{"formula": "ordered Hf0.6Zr0.4Se2", "sg": "No. 12", "xc": "rev-vdW-DF2", "remark": "doubtful", "electron effective mass [electron masses]": 0.47}
{"formula": "ScFeCo2Sb2", "sg": "Pmn21", "case": "Pd substituting for Co (next to 1 Fe, 4 Sb and 3 Sc), 1 in 8", "xc": "DFT-r2SCAN", "density of states within about 0.4 eV of the Fermi level [states/eV per atom]": 0.448, "spin polarisation near the Fermi level [%]": 38.52, "net spin moment of the cell [μB]": 13.03, "largest spin moment on one atom [μB]": 3.152}
{"formula": "ScTiMn4", "sg": "No. 216", "case": "Sc-site Hf (Hf_Sc), 1 out of 4", "xc": "MS0", "remark": "doubtful: it includes the strain energy of another functional's geometry", "substitution energy [eV]": -0.59}
{"formula": "Co2NiPd2Si10", "sg": "No. 71", "xc": "PET-OMat-S (machine-learned potential)", "transverse speed of sound in a polycrystal [km/s]": 2.489, "elastic Debye temperature [K]": 346.6}
{"formula": "CdZn3S4", "sg": "Pmn21", "case": "(100) surface, 9.6 Å film", "xc": "MS0", "electron affinity [eV]": 3.50}
{"formula": "CaMgSb", "sg": "No. 139", "xc": "TASK", "density of states within about 0.4 eV of the Fermi level [states/eV per atom]": 0.109}
{"formula": "BaPdTe", "sg": "No. 109", "xc": "DFT-HSE06", "remark": "doubtful: it includes the strain energy of another functional's geometry", "formation energy [eV per atom]": -1.46}
{"formula": "U2Co2Al", "sg": "P4/mbm", "case": "Mn substituting for Co, 1 in 12", "xc": "DFT-r2SCAN", "density of states within about 0.4 eV of the Fermi level [states/eV per atom]": 1.667}
{"formula": "InAt3", "sg": "C2/m", "case": "sheet, 1 layer", "xc": "DFT (LDA)", "ionization energy [eV]": 6.01}
{"formula": "4H(b)-TaSe2", "experiment": "a = 3.46, c = 25.188 Å (4Hb)", "xc": "r2SCAN+D3(BJ)", "lattice constant a [Å]": 3.467, "lattice constant c [Å]": 25.18}
{"formula": "Pb2CdSe2Te", "sg": "No. 164", "xc": "DFT-HSE06", "theoretical smallest direct gap [eV]": 1.283}
{"formula": "Ga3Al2P2Sb3", "sg": "No. 8", "xc": "PBEsol+D3(BJ)", "theoretical band gap [eV]": 0.59}
{"formula": "Zr3O2(10-11) surface", "sg": "No. 167", "case": "t_film = 13.8 Å", "xc": "DFT-HSE06", "density of states within about 0.2 eV of the Fermi level [states/eV per atom]": 0.337}
{"formula": "LuIrSn", "sg": "P-62m", "case": "(10-10) surface, 6.4 Å film", "xc": "DFT-PBEsol", "surface energy [J/m²]": 1.64}
{"formula": "Mg2CuGa8", "sg": "No. 65", "case": "Ga-site Sn (Sn_Ga) (site 2 of 3), 1 out of 24", "xc": "DFT-r2SCAN", "substitution energy [eV]": 0.35}
{"formula": "cubic perovskite BaNbO3", "case": "Nb-site Mo (Mo_Nb), 1 out of 8", "xc": "DFT-PBEsol", "density of states within about 0.4 eV of the Fermi level [states/eV per atom]": 0.261, "largest spin moment on one atom [μB]": 0.733}